Calculated properties

(cyclopentadienyl)tris(dimethylamido)hafnium adsorbed on a full inhibitor layer of thiophene (bound by thiophene → C4H4S*; 2.5 per nm²), less one molecule per cell, on clean ruthenium (0001) surface (simulation cell cross-section 1.57 nm²) was studied in optB88-vdW//r2SCAN+rVV10 (remark: not checked against measurements), where its ΔE_ads for the molecularly adsorbed state (negative = stable) equals -1.22 eV. Trimethylaluminium adsorbed on a full inhibitor layer of acetic acid (bound by AcOH → C2H3O2* + ½ H2; 7.4 per nm²) on clean tungsten (110) surface (simulation cell cross-section 1.48 nm²) was studied in optB88-vdW//r2SCAN+rVV10 (remark: not checked against measurements), where its ΔE_ads for the molecularly adsorbed state (negative = stable) equals -1.24 eV. Within optB88-vdW//r2SCAN+rVV10, (cyclopentadienyl)tris(dimethylamido)hafnium adsorbed on a full inhibitor layer of 1,2,4-triazole (bound by triazole + OH* → C2H2N3* + H2O; 3.4 per nm²) on amorphous SiO2 with 4.1 OH per nm² (1.45 nm² cell) (remark: not checked against measurements; one patch of a glass that a learned potential made; the slab has a lower form) is found to have a ΔE_ads for the molecularly adsorbed state (negative = stable) of -1.15 eV. Within optB88-vdW//r2SCAN+rVV10, MoCl5 adsorbed on a full inhibitor layer of hexanethiol (bound by HexSH + OH* → C6H13S* + H2O; 4.5 per nm²), less one molecule per cell, on amorphous Al2O3 with 7.2 OH per 100 Å² of surface (simulation cell cross-section 1.11 nm²) (remark: not checked against measurements; includes a rearrangement of the surface; one patch of a glass that a learned potential made; the slab has a lower form) is found to have a ΔE_ads for the molecularly adsorbed state (negative = stable) of -1.05 eV.